First-principles data

Compound; System; Functional; Remark; N 1s CEBE (vs. vacuum, calibrated to one measured line) [eV]; N 1s binding energy shift relative to the substrate peak [eV]
AlN (10-10) face with all top aluminum sites singly occupied by NH2 and all top nitrogen sites singly occupied by hydrogen; "surface N atom (bonded to 4 Al; 2.7 Å below the surface's top heavy atom; one of 6 alike)"; PBEsol ΔSCF on r2SCAN+rVV10 geometries; its lab check passed, but had no case like this; 400.99; 0.05